DFT results

r2SCAN gives a platinum-for-aluminum substitution ($\mathrm{Pt_{Al}}$) in wurtzite aluminium nitride (#186) (total magnetization (μB): 2 for q = +1, 3 for q = 0) (remark: such values missed their lab check) an emission width at 0 K (electron capture at charge +1) of 0.46 eV and an emission width at 0 K (hole capture at charge 0) of 0.41 eV.
r2SCAN+rVV10 predicts that a freestanding (111)-oriented Hf$_{0.5}$Zr$_{0.5}$O$_{2}$ thin film 6 cation layers thick, cut from the ferroelectric orthorhombic Pca2_1 phase (polar axis c, Hf and Zr in alternate planes, with 1 × (OH⁻ added on the positive face and H⁺ added on the negative face), doped with 1 Sr for Hf and 1 O vacancy per 45 Å² cell, dopants in the middle layers) (remark: not checked against measurements; the doped film is only metastable) has a mean effective coordination number of Sr of 7.8, a mean bond length of Sr of 2.452 Å, a mean Bader charge of Sr of 1.59 e, a shortest distance from Sr to O vacancy of 4.12 Å and a mean change in the bond vectors far from the dopants of 0.14 Å.
r2SCAN predicts that V migration by the vacancy mechanism in TiB2 (P6/mmm) (on Ti's site, paired with a vacancy of Ti, rich limits set by the pure elements or spontaneous vacancies, ignoring other compounds) (remark: this method missed its lab check; may not be converged with the cell's size; diffusion in real samples may be far faster) has an activation energy of diffusion with equilibrium vacancies (Ti-rich) of 10.93 eV and an activation energy of diffusion with equilibrium vacancies (B-rich) of 7.57 eV.
LAK on r2SCAN geometries predicts that a Ga atom (bonded to 5 O; 3.36 Å from the defect) at an O vacancy holding one H (charge +1; as H on metal; the missing O was bonded to 2 In and 1 Ga; nearest metals Ga at 1.9 Å, In at 2.3 Å, In at 2.6 Å, In at 3.2 Å and In at 3.4 Å) in amorphous In-Ga-O with In:Ga = 2:1 (remark: such values missed their lab check; a learned potential made the glass) has a quadrupole coupling C_Q of ⁷¹Ga of -12.6 MHz.